Simulation summary

HSE06 gives a neutral vacancy on the copper sublattice (VCu) in Ba3 Cu2 Pt7 (#166) (pure-element reservoirs, 36-atom supercell) (remark: doubtful: it includes the strain energy of another functional's geometry) an E<sub>f</sub> of 0.84 eV.
r2SCAN gives a neutral sulfur interstitial (S<sub>i</sub>) in Bi1 Cu1 Hf1 S4 (#74) (pure-element reservoirs, 28-atom supercell) an E<sub>f</sub> of 1.43 eV.
r2SCAN gives a neutral vacancy on the gallium sublattice (VGa) (site 2 of 2) in Ga2 Mg3 O8 Sn1 (#8) (pure-element reservoirs, 28-atom supercell) an E<sub>f</sub> of 9.53 eV.
PBEsol predicts that neutral antisite aluminum on the indium sublattice (AlIn) (next to 4 As) in Al1 As3 In3 Sb1 (#6) (pure-element reservoirs, 32-atom supercell) has an E<sub>f</sub> of -0.33 eV.
HSE06 predicts that a neutral vacancy on the nitrogen sublattice (VN) (next to 4 Hf and 2 Ta) in C3 Hf4 N2 Ta1 (#8) (pure-element reservoirs, 30-atom supercell) (remark: doubtful: it includes the strain energy of another functional's geometry) has an E<sub>f</sub> of 2.74 eV.
MACE-MPA-0 (machine-learned potential) gives a neutral vacancy on the gallium sublattice (VGa) (site 2 of 2) in Cu1 Ga5 Te8 (#111) (pure-element reservoirs, 28-atom supercell) an E<sub>f</sub> of 2.02 eV.
r2SCAN gives a neutral nitrogen interstitial (N<sub>i</sub>) in As3 In4 N1 (#115) (pure-element reservoirs, 32-atom supercell) an E<sub>f</sub> of 0.74 eV.
r2SCAN gives neutral antisite germanium on the tin sublattice (GeSn) in Ge5 Si2 Sn1 (#6) (pure-element reservoirs, 32-atom supercell) an E<sub>f</sub> of -0.35 eV.
PBEsol predicts that a neutral Rh vacancy (next to 12 Rh) in Rh7Al (Fm-3m) (32-atom cell, Al-rich) (remark: doubtful) has an E<sub>f</sub> of 2.17 eV.
PBEsol predicts that a neutral oxygen interstitial (O<sub>i</sub>) in Bi1 Cd2 O6 Y1 (#146) (pure-element reservoirs, 30-atom supercell) has an E<sub>f</sub> of 1.21 eV.
r2SCAN predicts that a neutral hydrogen interstitial (H<sub>i</sub>) in La3 Mo1 O6 (#148) (pure-element reservoirs, 40-atom supercell) (remark: not the ground state; doubtful: two programs disagree under PBEsol) has an E<sub>f</sub> of 0.27 eV.
HSE06 gives a neutral Si vacancy (site 7 of 8) in SnSi8C (Cm) (30-atom cell, from the pure elements) (remark: doubtful: it includes the strain energy of another functional's geometry) an E<sub>f</sub> of 1.57 eV.
AM05 predicts that neutral antisite scandium on the magnesium sublattice (ScMg) in Mg1 Ni1 Pd1 Sc1 (#216) (pure-element reservoirs, 32-atom supercell) (remark: doubtful: it includes the strain energy of another functional's geometry) has an E<sub>f</sub> of -0.50 eV.
PBEsol gives a neutral W vacancy (site 1 of 4) in Ta2W4CN5 (P3m1) (48-atom cell, from the pure elements) an E<sub>f</sub> of 1.53 eV.
optPBE-vdW predicts that a neutral vacancy on the tin sublattice (VSn) (14-fold site) in Au1 Sn3 (#5) (supercell size: 32 atoms, chemical potential limit: Sn-rich) (remark: doubtful: it includes the strain energy of another functional's geometry) has an E<sub>f</sub> of 0.07 eV.
HSE06 predicts that a neutral Li interstitial in MoO3 (Pnna) (32-atom cell, Mo-rich) (remark: doubtful: it includes the strain energy of another functional's geometry) has an E<sub>f</sub> of -2.10 eV.